With r2SCAN, we obtain for titanium aluminum silicide (Ti3AlSi5) in Cmcm (slab: large) a r2SCAN-calculated hydrogen adsorption energy ΔE_H of 0.11 eV.
Calculations on a (001) slab of Pd3Hg7 intermetallic in P21/m (slab: large) with r2SCAN yield a r2SCAN-calculated hydrogen adsorption energy ΔE_H of 0.12 eV.
With r2SCAN, we obtain for the Mo3OS3(10-11) surface in R-3 a r2SCAN-calculated hydrogen adsorption energy ΔE_H of -0.65 eV.
With r2SCAN, we obtain for the (100) surface of CoTi2Te4 in P2/c (slab: large) a r2SCAN-calculated hydrogen adsorption energy ΔE_H of -0.36 eV, an OH adsorption energy using the regularized-restored SCAN (r²SCAN) functional of -0.61 eV and a difference in adsorption energy (H minus OH) at the r2SCAN level of 0.25 eV.
With r2SCAN, we obtain for the (131) surface of YNiSi3 in Cmmm (slab: large) a r2SCAN-calculated hydrogen adsorption energy ΔE_H of -0.28 eV, a r2SCAN-calculated sulfur adsorption energy ΔE_S of -2.21 eV and a r2SCAN adsorption energy of H relative to that of S of 1.92 eV.
Calculations on the (10-11) surface of CoTe in P63/mmc (slab: large) with r2SCAN yield a r2SCAN-calculated hydrogen adsorption energy ΔE_H of 0.11 eV, a r2SCAN-calculated sulfur adsorption energy ΔE_S of 0.54 eV and a r2SCAN adsorption energy of H relative to that of S of -0.43 eV.
Calculations on a (211) slab of molybdenum cobalt boride (Mo2CoB2) in Immm with r2SCAN yield a r2SCAN-calculated hydrogen adsorption energy ΔE_H of -0.84 eV, a r2SCAN-calculated nitrogen adsorption energy ΔE_N of -1.26 eV and a r2SCAN adsorption energy of H relative to that of N of 0.42 eV.
With r2SCAN, we obtain for a (100) slab of nickel palladium boride (Ni9Pd2B10) in Pm-3m a r2SCAN-calculated hydrogen adsorption energy ΔE_H of -0.55 eV, a r2SCAN-calculated sulfur adsorption energy ΔE_S of -2.47 eV and a r2SCAN adsorption energy of H relative to that of S of 1.93 eV.
Calculations on a (001) slab of copper manganese telluride (CuMn2Te6) in Pbca (slab: large) with r2SCAN yield a r2SCAN-calculated hydrogen adsorption energy ΔE_H of 0.66 eV, a CO adsorption energy using the regularized-restored SCAN (r²SCAN) functional of -0.24 eV and a difference in adsorption energy (H minus CO) at the r2SCAN level of 0.91 eV.
Calculations on the (112) surface of Mn3Al in I4/mmm (slab: large) with r2SCAN yield a r2SCAN-calculated hydrogen adsorption energy ΔE_H of -0.69 eV, a r2SCAN-calculated nitrogen adsorption energy ΔE_N of -0.92 eV and a r2SCAN adsorption energy of H relative to that of N of 0.23 eV.
Calculations on the (221) surface of Ni4CuGa3 in Cmmm (slab: large) with r2SCAN yield a r2SCAN-calculated hydrogen adsorption energy ΔE_H of -0.67 eV, a r2SCAN-calculated chlorine adsorption energy ΔE_Cl of -1.22 eV and a r2SCAN adsorption energy of H relative to that of Cl of 0.55 eV.
With r2SCAN, we obtain for a (100) slab of RhBi3 intermetallic in Im-3 a r2SCAN-calculated hydrogen adsorption energy ΔE_H of -0.11 eV, a CH3 adsorption energy using the regularized-restored SCAN (r²SCAN) functional of 0.93 eV and a difference in adsorption energy (H minus CH3) at the r2SCAN level of -1.04 eV.
With r2SCAN, we obtain for the Zr8O3N6(0001) surface in R-3m (slab: large) a r2SCAN-calculated hydrogen adsorption energy ΔE_H of 1.09 eV.
With r2SCAN, we obtain for the (121) surface of AgPd6PtS8 in P-4 (slab: large) a r2SCAN-calculated hydrogen adsorption energy ΔE_H of -0.56 eV.
Calculations on a (10-10) slab of nickel platinum antimonide (NiPt2Sb3) in P63/mmc with r2SCAN yield a r2SCAN-calculated hydrogen adsorption energy ΔE_H of -0.25 eV, a r2SCAN-calculated sulfur adsorption energy ΔE_S of -0.39 eV and a r2SCAN adsorption energy of H relative to that of S of 0.14 eV.
With r2SCAN, we obtain for YNi6Ge6 in P6/mmm (slab: large) a r2SCAN-calculated hydrogen adsorption energy ΔE_H of -0.25 eV, a r2SCAN-calculated sulfur adsorption energy ΔE_S of -1.71 eV and a r2SCAN adsorption energy of H relative to that of S of 1.46 eV.